Computed values

| Crystal | Symmetry | Theory | Result |
|---|---|---|---|
| La2(SeO3)3 | Pnma | DFT (r2SCAN) | La 5d orbital occupancy per atom 1.1; centre of gravity of the occupied La 5d states with respect to the top of the valence band -3.31 eV; La 4f orbital occupancy per atom 0.2; centre of gravity of the occupied La 4f states with respect to the top of the valence band -2.27 eV; Se 4p orbital occupancy per atom 2.1; centre of gravity of the occupied Se 4p states with respect to the top of the valence band -4.84 eV |
| scandium hafnium nitride (ScHf4N5) | R-3m | DFT (r2SCAN) | CIE L* 97; CIE a* -3; CIE b* 11; CIELAB chroma C* 11 |